Computed values

DFT (r2SCAN) gives In4Ga3P3As4 (R3m) a lowest zone-centre optic mode frequency (negative when imaginary) of 30.76 cm-1.
DFT (PBEsol) predicts that Au2Cd3 (P-3m1, no. 164) has a bulk modulus B of 93 GPa.
DFT (PBEsol) predicts that Ti2TaCd (Fm-3m, no. 225) has a bulk modulus B of 136 GPa.
hybrid DFT (HSE06) predicts that GaB2As2Sb (P3m1) has an elastic stiffness constant C13 of 37.79 GPa, an elastic stiffness constant C33 of 246.3 GPa, an elastic stiffness constant C44 of 66.30 GPa, a νH of 0.193, a hardness (Vickers, empirical estimate) of 11.57 GPa and a polycrystalline P-wave velocity of 6.009 km/s.